{"compound": "β-silicon nitride", "system": "silicon interstitial, charge -3, C3h symmetry", "method": "r²SCAN", "⟨d(Si–Si)⟩ over 3 Si neighbors of the defect Si [Å]": 2.341, "net spin magnetic moment [μB]": 1}